Computed values

formula  symmetry  system  theory  result
trigonal ZnCdCaS₃  P3m1, #156  (0001) in-plane biaxial strain of +2%  vdW-DF-C09  energy relative to the unstrained cell 5.011 meV/atom; mean in-plane stress, positive in tension 1.592 GPa
rhombohedral SnGeTe₂  R3̄m, #166  applied [11̄00]–[0001] shear of +6.75%  PET-OMAD-S (machine-learned potential)  energy relative to the unstrained cell 20.52 meV/atom; shear stress 3.481 GPa
hexagonal AuNaTe  P6₃/mmc, #194  +1% strain along [0001], no Poisson relaxation  MACE-MPA-0 (machine-learned potential)  energy relative to the unstrained cell 0.216 meV/atom; uniaxial stress, positive in tension 0.246 GPa
rhombohedral AlGaAsSb  R3m, #160  (0001) in-plane biaxial strain of +1.6%  r2SCAN+rVV10  energy relative to the unstrained cell 5.900 meV/atom; mean in-plane stress, positive in tension 2.250 GPa
orthorhombic TiHf₃O₈  C222, #21  (001) in-plane biaxial strain of +1%  DFT-PBE  energy relative to the unstrained cell 1.457 meV/atom; mean in-plane stress, positive in tension 1.881 GPa
monoclinic Zn₅Hg₃S₈  Pm, #6  +3% [010] uniaxial strain  Stillinger-Weber (force field)  energy relative to the unstrained cell 5.306 meV/atom; uniaxial stress, positive in tension 2.651 GPa
monoclinic TaY₂AsO₈  Cm, #8  (100) in-plane biaxial strain of -3%, no out-of-plane cell relaxation  DFT-PBE  energy relative to the unstrained cell 30.64 meV/atom; mean in-plane stress, positive in tension -14.08 GPa
HfSSe  -  freestanding sheet, biaxial in-plane strain ε = +2.25%  PET-MAD-S 1.6 (machine-learned potential)  energy relative to the unstrained cell 10.51 meV/atom; mean in-plane stress, positive in tension 1.773 N/m